DFT results

| Formula | Space group | System | Theory | Remark | Result |
|---|---|---|---|---|---|
| LiFeF4 | Cmmm | -0.8% uniaxial strain along [100] | r2SCANh | - | total magnetic moment per atom 0.00 μ_B/atom |
| BaSr₅O₆ | P6̄2m | - | DFT-PBEsol | - | electron effective mass 0.69 m₀ |
| ZrCu₂Ga | Fm3̄m | under uniaxial strain of -1.5% in the [111] direction | DFT-HSE06 | without LO-TO splitting | highest Γ-point phonon frequency 220 cm⁻¹ |
| ZrNbAs | I4/mmm | -1.6% biaxial strain in the (001) plane | DFT-r2SCAN | - | D(E) averaged from about 0.2 eV below to about 0.2 eV above EF 0.506 states/eV per atom; average in-plane stress (tensile positive) -4.649 GPa |
| SrHOI | P6₃mc | at a pressure of 1.5 GPa | DFT-r2SCAN | - | computed VBM–CBM gap 4.29 eV |
| W3Nb | Cmcm | - | DFT-r2SCAN | - | D(E) averaged from about 0.2 eV below to about 0.2 eV above EF 0.324 states/eV per atom |
| Bi₂LuO₄F | C2/m | - | r2SCAN+D3(BJ)-ATM | without LO-TO splitting | highest Γ-point phonon frequency 542 cm⁻¹ |
| BaSrPdMg | R3m | - | DFT-HSE06 | - | D(E) averaged from about 0.2 eV below to about 0.2 eV above EF 0.564 states/eV per atom |
| Hf₂CS | R3m | - | DFT-r2SCAN | doubtful | bare c-axis plasma frequency ωp,c 1.257 eV; out-of-plane (c-axis) ρλ product 138.6 10⁻¹⁶ Ω m² |
| RePd₂PtO₆ | Cmmm | - | DFT-HSE06 | doubtful: it relaxed to a cell whose proportions differ from the given one's by over 8% | D(E) averaged from about 0.2 eV below to about 0.2 eV above EF 0.230 states/eV per atom; G_Hill 58.18 GPa; Young's modulus E in the Hill approximation 159.8 GPa; Poisson's ratio (Voigt–Reuss–Hill average) 0.373; polycrystalline longitudinal elastic wave velocity vl 5.311 km/s; transverse wave speed cT in a polycrystalline solid 2.389 km/s |
| RhAg | P-3m1 | - | DFT-HSE06 | - | cell volume per atom 15.5 Å³ per atom |
| NaLi₂AcP₂ | P3̄m1 | - | DFT (LDA) | - | wavenumber of the lowest-lying optical phonon at the Brillouin zone centre (negative if imaginary) 103.1 cm⁻¹ |
| LiAuCl₂ | I4̄2d | with the lattice vectors of LiAgCl₂ | DFT-r2SCAN | without LO-TO splitting | highest Γ-point phonon frequency 346 cm⁻¹ |
| YInP₂O₈ | I4̄m2 | - | DFT-HSE06 | - | computed VBM–CBM gap 5.30 eV |
| GaAlNP | R3m | - | WC | - | cell volume per atom 15.5 Å³ per atom |
| AgAlO2 | P63/mmc | - | HSE06+BSE | - | refractive index at 589 nm including excitonic effects 2.483 |
| MgMnP | P4/nmm | - | DFT-HSE06 | doubtful | cell volume per atom 16.5 Å³ per atom |
| BaZnSi₃ | I4mm | - | DFT (LDA) | - | formation energy per atom -0.25 eV per atom |
| Cu2Al3 | P-3m1 | - | EAM (force field) | - | cell volume per atom 16.0 Å³ per atom |
| Ti2GaN | P63/mmc | on the lattice of Ti2AlN | DFT-r2SCAN | - | ρab (phonon-limited, 300 K) 21.36 μΩ·cm; ρph(300 K) along c 24.98 μΩ·cm; electron-phonon mass enhancement parameter λ 0.275; electron mean free path λ (300 K) 7.666 nm |
| Y₂In₂S | R3̄m | -1% equibiaxial strain in (0001) | DFT-PBEsol | - | cell volume per atom 25.2 Å³ per atom |
| Sc6PtAuIn4 | I4/mmm | - | DFT (LDA) | - | computed VBM–CBM gap 0.00 eV |
| Al₃PAs₂ | P6₃mc | - | GFN1-xTB (tight binding) | - | cell volume per atom 21.5 Å³ per atom |
| TiNb₂ | Cmmm | - | DFT-PBEsol | - | cell volume per atom 17.1 Å³ per atom |
| LaCo₃Cu₂ | P6/mmm | - | DFT-PBEsol | - | total magnetic moment per atom 0.58 μ_B/atom |
| Ga₃B₂P₅ | Imm2 | - | HISS | - | bulk modulus 119 GPa |
| Ca₃NF₃ | P2₁/m | - | DFT-PBEsol | - | bulk modulus 65 GPa |
| WN | Pnma | - | DFT-PBEsol | - | D(E) averaged from about 0.2 eV below to about 0.2 eV above EF 0.399 states/eV per atom; ΔE relative to Cm 128.1 meV atom⁻¹ |
| SrSiAs₂ | I4̄2d | - | PET-OMat-S (machine-learned potential) | - | G_Hill 16.52 GPa; Young's modulus E in the Hill approximation 43.96 GPa; elastic stiffness coefficient c11 106.0 GPa; elastic stiffness coefficient c12 40.16 GPa; elastic stiffness coefficient c13 29.52 GPa; elastic stiffness coefficient c33 38.13 GPa |
| SrCaO₂ | I4₁/amd | - | DFT-PBEsol | - | formation energy per atom -2.90 eV per atom |
| HfNbC₂ | P6̄m2 | - | DFT-PBEsol | - | D(E) averaged from about 0.2 eV below to about 0.2 eV above EF 0.274 states/eV per atom; mean Fermi speed 6.031 10⁵ m/s; Drude ħω_p (rms average over x, y and z) 4.576 eV; bare in-plane plasma frequency ωp,ab 3.370 eV; bare c-axis plasma frequency ωp,c 6.332 eV; direction-averaged resistivity scaling figure of merit (ρ0λ) 15.33 10⁻¹⁶ Ω m² |
| LaAuSn | F-43m | - | DFT-r2SCAN | - | Poisson's ratio (Voigt–Reuss–Hill average) 0.322; polycrystalline longitudinal elastic wave velocity vl 3.603 km/s; transverse wave speed cT in a polycrystalline solid 1.847 km/s; Debye temperature from elastic constants 202.5 K |